compound	case	theory	result
zinc blende Al0.75Sc0.25N with Mg on 8.33% of the cation sites and Si on 8.33% of the cation sites	stress-free, one quasi-random Al28Sc12Si4Mg4N48 cell	r²SCAN+rVV10	effective coordination number of Al 3.9; mean bond length of Al 1.906 Å; effective coordination number of Sc 3.9; mean bond length of Sc 2.058 Å; effective coordination number of Mg 4.0; mean bond length of Mg 2.054 Å
AlN, layered hexagonal, buckling suppressed by constraint, cation-site dopants Mg (8.33%) and Zr (8.33%)	+2% biaxial strain relative to the wurtzite phase's (0001) plane, one Al40Mg4Zr4N48 SQS cell	r²SCAN+rVV10	effective coordination number of Al 3.9; mean bond length of Al 1.884 Å; effective coordination number of Mg 4.5; mean bond length of Mg 2.032 Å; effective coordination number of Zr 4.5; mean bond length of Zr 2.052 Å
layered hexagonal (held flat) AlN with Mg on 12.5% of the cation sites and Zr on 12.5% of the cation sites, with the dopants filling whole columns along c	relaxed lattice, Al36Mg6Zr6N48 simulation cell	r²SCAN+rVV10	effective coordination number of Al 4.3; mean bond length of Al 1.950 Å; effective coordination number of Zr 4.8; mean bond length of Zr 2.093 Å; effective coordination number of Mg 4.9; mean bond length of Mg 2.089 Å